## MoP (P-6m2, no. 187), neutral point defect V_Mo, element-rich limits at μ_i = μ_i(pure element) or where a vacancy formation energy reaches zero, other compounds neglected
PBEsol on r²SCAN geometries results
remark: not checked against measurements
formation energy under Mo-rich conditions: 2.41 eV
formation energy under P-rich conditions: 0.88 eV

## rupture of the silicon–oxygen bond of the low-k organosilicate model compound Si(CH3)2(OH)-OSiH3 by HF in an aqueous medium, associative pathway, 3 additional explicit waters, etchant concentration 1 mol/L
ωB97M-V/C-PCM//B3LYP-D4 results
remark: this method missed its lab check; the change with temperature is unreliable
log10 of the Eyring rate constant per bond (s⁻¹) at 80 °C and 1 M etchant: -2.7

## gas-phase dissociation PH2Et → PH2 + C2H5
B2GP-PLYP-D3(BJ)//ωB97X-D3(BJ) results
remark: not checked against measurements
BDE(0 K): 2.85 eV

## amorphous In-Ga-Zn oxide (In:Ga:Zn = 5:1:6), In atom (neighbours O at 2.10, 2.15, 2.19, 2.30, 2.36 and 2.38 Å; nearest metal Zn at 3.07 Å; 2.57 Å from the defect) at interstitial H (charge +1; as a hydroxyl; nearest metals Zn at 2.5 Å, In at 2.6 Å, In at 2.7 Å, In at 3.1 Å and Ga at 3.2 Å)
r²SCAN ΔSCF results
remark: not checked against measurements; a learned potential made the glass; without the cell's charged background, about 0.2 eV higher per unit of positive charge
In 3d core-level binding energy shift relative to the In average in the defect-free film: 0.38 eV

## am-InGaZnO4 with a surface OH concentration of 6.9 per nm², Cl atom (in Cl4HOSi2; bonded to Si; one of 4 alike) of the adsorbed product of the step O-Si(SiCl3)Cl2* + H2O → O-Si(SiCl3)Cl(OH)* + HCl (earlier: Si2Cl6 binds at O-H and loses Cl as HCl; SiCl3 = trichlorosilyl), adsorbed at a surface density of 0.86 × 10¹⁴ per cm²
r²SCAN ΔSCF on r²SCAN+rVV10 geometries results
remark: its lab check passed, but had no case like this; one small patch, and a learned potential made the glass; the surface is metastable, as it has a lower form; the product may have lower forms
Cl 2p3/2 binding energy (referenced to the vacuum level of the adsorbate-free surface, calibrated to one measured line): 205.15 eV

## gaseous GeHMe2Cl, name: chlorodimethylgermane
binary-encounter-Bethe (BEB) theory on Hartree-Fock orbitals with an ωB97M-V threshold results
remark: not checked against measurements
maximum total electron ionization cross section σ_max: 12.5 Å²
position of the maximum in the electron ionisation cross-section: 70 eV

## tetragonal (P42/nmc) Hf0.5Zr0.5O2 with Al on 6.25% of the cation sites and compensating vacancies on 1.56% of the O sites, clamped to the polar phase's (111) plane at -3% biaxial strain, in its own lowest orientation, one quasi-random Hf15Zr15Al2O63 cell
r²SCAN+rVV10 results
remark: the tetragonal cell is distorted, and is tetragonal only on average
volume per cation: 33.42 Å³
mean biaxial stress (tension positive): -0.2 GPa

## the gas-phase dissociative ionization e⁻ + Ru(CO)2(PH3) → Ru(CO)2 + PH3⁺ + 2 e⁻
r²SCAN-D4//ωB97X-D3(BJ) results
remark: not checked against measurements
E_th (thermochemical, 0 K): 11.12 eV

## acetic acid adsorbed on bare α-Al2O3(0001), molecularly adsorbed at 0.73 per nm²
RPBE-D3//r²SCAN+rVV10 results
remark: at best metastable, as a reacted form is lower in r2SCAN+rVV10
adsorption energy E_ads (negative = exothermic): -1.43 eV

## isolated slab with 6 metal-atom layers built from bulk P42/nmc Hf0.5Zr0.5O2 in the (110) orientation, cations ordered in alternating Hf and Zr planes, 2 H2O added to each face of the 26 Å² surface cell, Miller indices for a 3.6 × 3.6 × 5.2 Å cell
LDA on r²SCAN+rVV10 geometries results
remark: not checked against measurements
parent-crystal ΔE vs. bulk monoclinic (P21/c): 84.7 meV per cation

## gas-phase dissociative ionization e⁻ + CdMe → Cd⁺ + CH3 + 2 e⁻
PBE0-D3(BJ)//ωB97X-D3(BJ) results
remark: not checked against measurements
E_th (thermochemical, 0 K): 9.23 eV

## the gas-phase dissociative electron attachment e⁻ + MoOBr2 → MoOBr + Br⁻
B2GP-PLYP-D3(BJ)//ωB97X-D3(BJ) results
remark: not checked against measurements
E_th (thermochemical, 0 K): 0.67 eV

## reaction Ta(CH3NCH2)(N(CH3)2)4* → Ta(N(CH3)2)4* + CH3NCH2* on Si-terminated TaSi2(10-12)
harmonic transition-state theory on r²SCAN+rVV10//rev-vdW-DF2 results
remark: the same calculation in rev-vdW-DF2 missed its lab check on barriers; an earlier saddle may be higher
log10 of the forward rate constant in s⁻¹ at 200 °C: 1.2
log10 of the forward rate constant in s⁻¹ at 300 °C: 3.2
log10 of the forward rate constant in s⁻¹ at 400 °C: 4.6
lg(k_rev/s⁻¹) at 300 °C, site-normalised, unit coverages: -8.7

## anatase TiO2:Ga (2 Ga replacing Ti, 1 O vacancy, 8-formula-unit cell), most stable configuration found, fully relaxed cell
DFT-LDA results
remark: the same calculation in r2SCAN+rVV10 missed its lab check; the anatase cell is probably only metastable; these methods wrongly put other TiO2 phases below rutile
relative energy (rutile = 0): -30.7 meV per formula unit

## La-substituted wurtzite Al0.83Sc0.17N (16.7% cation-site substitution), zero external stress, random alloy modelled by one Al32Sc8La8N48 SQS
HSE results
remark: the same calculation in r2SCAN+rVV10 missed its lab check
ordinary component of the high-frequency dielectric tensor, E ⊥ c: 5.21
ε_zz^∞ (z ∥ c): 5.28

## amorphous Ta2O5 film surface with an areal OH density of 4.7/nm², reaction OH* + Hacac → acac* + H2O (Hacac = acetylacetone (enol)), 1.27 nm² periodic slab, gas held at 10 Pa
transition-state theory on rev-vdW-DF2//r²SCAN+rVV10 results
remark: this method missed its lab check on sticking probabilities; one patch of a glass that a learned potential made; the slab has a lower form
E_a(from adsorbed state, 250 °C) in the Arrhenius rate law: 0.23 eV
decadic logarithm of the rate coefficient in s⁻¹ for reaction out of the adsorbed state at 250 °C: 10.5
log10 of the backward rate constant (s⁻¹) at 250 °C: 12.9
log10 of the reaction probability at 250 °C: 0.0

## polar orthorhombic (space group No. 29, Pca2_1) HfO2 containing Mo on 12.5% of cation sites and compensating cation-site vacancies on 6.25% of cation sites, stress-free, one Hf26Mo4O64 SQS, homogeneous ferroelectric reversal along the tetragonal-mediated path
DFT-LDA results
remark: not checked against measurements; the tetragonal structure is distorted
switching barrier E_b: 71.6 meV per formula unit
E_reversed − E_initial (dopants fixed in place): 36.2 meV per formula unit
c-axis spontaneous polarization, half the polarization change on switching: 46.5 μC/cm2

## pair of neutral Ge and W atoms in vacuum, lowest state found, impact parameter b = 0, vs. E_cm
scalar-relativistic MP2 results
remark: not checked against measurements; lacks spin-orbit coupling, which matters here
r_min at 1 eV: 1.831 angstrom
r_min at 3 eV: 1.754 angstrom
r_min at 10 eV: 1.590 angstrom
r_min at 100 eV: 1.123 angstrom

## wurtzite GaN (P63mc), Mn on Ga's site next to a vacancy of Ga, net spin 2 μB at charge -1 and 3 μB at charge -2
HSE06 + one-dimensional multiphonon theory results
remark: the spin is unsure; may be a broken-symmetry spin state; the carrier changes its orbital on the way; from an extrapolated curve; other routes probably dominate; depends on where the coupling is taken; such values missed their lab check badly, and real capture can be far faster
direct nonradiative multiphonon hole capture cross section at T = 300 K, initial charge state -2: 1.7e-19 cm²
direct nonradiative multiphonon hole capture cross section at T = 150 K, initial charge state -2: 7.3e-20 cm²
direct nonradiative multiphonon hole capture cross section at T = 450 K, initial charge state -2: 7.3e-19 cm²
nonradiative hole capture coefficient at 300 K, direct multiphonon emission, for a centre initially in charge state -2: 1.8e-12 cm³/s
activation energy of the hole capture cross section near 300 K for charge state -2: 0.07 eV

## the reaction 13 AlH(CH3)2(g) + TiF4(g) → Al3Ti(s) + 6 Al(CH3)3(g) + 4 Al(CH3)2F(g) + 13/2 H2(g)
ωB97M-V with measured sublimation enthalpies and rev-vdW-DF2's formation energy of the solid results
remark: this method missed its lab check
change in enthalpy on reaction, ΔH, at 298 K: -7.90 eV

## fourth transition state in the aqueous cleavage of the Si-O bond of SiH-O at a corner of the cage Si4O6, whose other corners bear H (a cluster model of hydrogen silsesquioxane) by water (helped by H3PO4), 3 further explicit waters, etchant at 1 mol/L, associative path; at this point: Si-O breaks and 3 H transfers
B3LYP-D4/C-PCM results
Si–O distance to the leaving group: 2.092 angstrom
magnitude of the imaginary wavenumber: 654 cm-1

## *CH4 → *CH3 + *H on C54-TiSi2(111) (Si-terminated)
r²SCAN+rVV10//rev-vdW-DF2 results
remark: not checked against measurements
Δ_rE for separately adsorbed species: 0.08 eV

## amorphous In-Ga-Zn oxide (In:Ga:Zn = 1:3:2), O atom (neighbours Ga at 1.92 Å (which has 3 O), Ga at 1.99 Å (4 O), Zn at 2.09 Å (5 O), In at 2.29 Å (5 O); 2.83 Å from the defect) at an O vacancy holding one H (charge 0; as H on metal; the missing O was bonded to 2 Ga and 1 Zn; nearest metals Ga at 1.7 Å, Zn at 1.9 Å, Ga at 1.9 Å, Ga at 2.9 Å and Zn at 3.5 Å)
HSE06 on r²SCAN geometries results
remark: not checked against measurements; a learned potential made the glass; this form is never the stable one in HSE06
¹⁷O a_iso: -39.8 MHz
¹⁷O hyperfine tensor eigenvalue closest to zero: -33.1 MHz
¹⁷O hyperfine tensor eigenvalue of second-largest magnitude: -33.3 MHz
principal value of A(¹⁷O) with the largest magnitude: -53.2 MHz

## CuCl(110), reaction Cu* + Cl* → Cu vacancy + CuCl(g) at a top Cu atom (originally bonded to 3 Cl), 1.60 nm² cell
r²SCAN+rVV10 results
remark: not checked against measurements; the whole slab distorted, so it may not be the real surface
E_des of the etch product: 3.25 eV